Computed values

- (001)-oriented SnF₄ surface, ligand transfer F* + Sn(acac)2 → acac* + SnF(acac), which hands acac to a top Sn atom (originally bonded to 6 F), 1.65 nm² cell: r2SCAN+rVV10 length of the newly formed O-Sn bond in the product 2.02 Å